Task: estimate the the study of a defect (r2SCAN, against HSE06's band edges) result for a S(i) center in Ga4GeSb2Se (I-42m, No. 121).
Answer: ΔEf of the defect at midgap under optimal growth conditions for its formation 2.29 eV and interstitial formation energy at mid-gap (elemental reference) 0.76 eV

Q: What does the study of a defect (r2SCAN+rVV10, against HSE06's band edges) give for interstitial H in PbBr2 (P-3m1)?
A: The ΔEf of the defect at midgap under optimal growth conditions for its formation is 1.62 eV.

Task: estimate the the study of a defect (r2SCAN, against HSE06's band edges) result for interstitial Ga in MgGaAlO4 (P4122).
Answer: ΔEf of the defect at midgap under optimal growth conditions for its formation 3.44 eV and interstitial formation energy at mid-gap (elemental reference) 3.44 eV

Task: estimate the the study of a defect (r2SCAN, against HSE06's band edges) result for a H(i) center in Ho3ScO6 (R-3, No. 148).
Answer: ΔEf of the defect at midgap under optimal growth conditions for its formation 1.25 eV